tBuCOOH adsorbed on Ru(0001), with a full layer of H in fcc hollows (adsorbed as the whole molecule, 0.99 per square nanometre) was studied in r²SCAN+rVV10, where its smallest interatomic distance between non-bonded adsorbate O and surface Ru atoms equals 3.27 angstrom.